Calculations on the nickel chromium chloride NiCrCl₆ in P3̄1m with DFT-HSE06 yield a computed energy gap of 0.11 eV.

Calculations on Al₄As₄CdSe in R3m with HSE06+SOC yield a σa/τ (undoped, 900 K) of 1.4e-05 ×10¹⁸ per Ω m s and an intrinsic σ/τ along c at 900 K of 6.5e-06 ×10¹⁸ per Ω m s.

With DFT-r2SCAN, we obtain for the 197Au Mössbauer spectrum of Nb2Pd9Au in P4/mmm an electric quadrupole splitting at the gold nucleus of 0.45 mm/s, an electric field gradient Vzz at Au of 4.24 ×10²¹ V/m² and a (Vxx − Vyy)/Vzz at the Au site of 0.00.

With r²SCAN+SOC, we obtain for Y₂CrFe intermetallic in R3m a magneto-crystalline anisotropy energy density K_MCA of 0.18 MJ/m³ and a magnetocrystalline anisotropy (MCA) of 0.056 meV per magnetic atom.

With r²SCAN+rVV10 with dielectric-dependent hybrid r²SCAN band edges, we obtain for AlAs(111)A [F4̄3m] covered by GaAs(111)B [F4̄3m], fit 3 (remark: not checked against measurements) a CBO (GaAs − AlAs) of -0.24 eV. As measured, the interface of GaAs with AlAs has a conduction band offset of 0.29 eV (AlAs's edge is the higher, 300 K).

Calculations on LaO in P63/m with r²SCAN+rVV10 yield a plasma frequency of 1.16 eV, an rms band velocity at the Fermi level of 1.93 ×10⁵ m/s, a ρλ of 72.5 ×10⁻¹⁶ Ω m², a lowest free-carrier plasma energy of 0.93 eV, a largest intraband plasma frequency of 1.52 eV and a ρ × λ (best axis) of 41.8 ×10⁻¹⁶ Ω m².

With r²SCAN+rVV10 with HSE06 band edges, we obtain for Te vacancy in As2TeSe2 in C2/m (in the growth that favours it most) (remark: further charges may be stable; From another starting structure this defect rearranged the whole cell, so a lower form exists, its energies are upper limits, and its levels may be wrong. But that is only a suspicion, since that run was in the first supercell, whose crystal had moved, and may have been on another site) a defect formation energy at mid-gap of 1.35 eV.

Calculations on the gallium aluminum nitride GaAl₂N₃ in Cm with DFT-r2SCAN (remark: signs depend on the cell's orientation) yield a lattice-mediated part of the Pockels coefficient r51 of -0.86 pm/V, a lattice-mediated part of the Pockels coefficient r11 of 0.60 pm/V, a lattice-mediated part of the Pockels coefficient r13 of -0.75 pm/V, a lattice-mediated part of the Pockels coefficient r21 of -0.60 pm/V, a lattice-mediated part of the Pockels coefficient r33 of 0.44 pm/V and a lattice-mediated part of the Pockels coefficient r62 of -0.40 pm/V.